GGA-PBE run on SnSiO4 (P2) finished: lowest optical phonon at the zone centre (negative if imaginary) = 41.85 cm⁻¹, mean electronic relative permittivity = 2.946, long-wavelength refractive index (mean over directions) = 1.716
r²SCAN run on ordered Cr2S1.5Se1.5 (R3), +1.6% strain along the [0001] axis, no transverse cell relaxation finished: hole mass (harmonic mean over directions) = 0.320 m_e, largest spin moment on one atom = 2.992 μB, energy relative to the unstrained cell = 1.505 meV/atom, uniaxial stress, positive in tension = 1.656 GPa
GFN1-xTB (tight binding) run on In3BP2As2 (Cm) finished: lowest optical phonon at the zone centre (negative if imaginary) = -193.6 cm⁻¹
GGA-PBEsol run on W3Ta3PtAg (Pmmm) finished: elastic Debye temperature = 273.3 K